First-principles data

At the WC level, PtCs2S2 [Immm, no. 71] shows a minimum optical phonon frequency ω_min at the Γ point (imaginary modes negative) of 48.97 cm-1.
According to DFT (PBEsol), ZnHfN2 [I-42d] (+2.4% biaxial strain in the (001) plane, other dimensions held) has an elastic strain energy of 14.18 meV/atom and an average in-plane stress (tensile positive) of 6.790 GPa.